First-principles data

According to HSE06, with r²SCAN's spin-orbit correction, Sr₃Ca₃SnGeS₈ in R3m, #160 (wavelength: 580, thickness: 500, diameter: 5, bias: 0, gap: HSE06, bands: semilocal) has a calculated absorber energy bandgap (Eg) in the photodiode of 1.57 eV. At the r²SCAN level, Dy₂O₂Se in P3̄m1, #164 shows a mean atomic volume of 17 Å³/atom. According to r²SCAN, AgCu₂Sc₃Se₆(112̄1) surface in P31m, #157 has a surface energy per unit area of 0.4 J/m2. At the r²SCAN level, LiAl₅ in Cmcm, #63 shows a width of the energy window where the principal components of Re ε differ in sign of 0.00 eV, a chroma C* of 1, a L* value of 95, an a* (CIE 1976 L*a*b*) of -1, a CIELAB b* of -1 and a lowest principal plasma energy of 7.11 eV.